compound, symmetry, theory, mean Bader basin volume (Tl) [Å³], mean Bader basin volume (Cd) [Å³], mean Bader basin volume (S) [Å³], mean Bader basin volume (O) [Å³]
Tl2Cd2(SO4)3, P212121, r²SCAN, 28.5, 14.4, 3.5, 15.3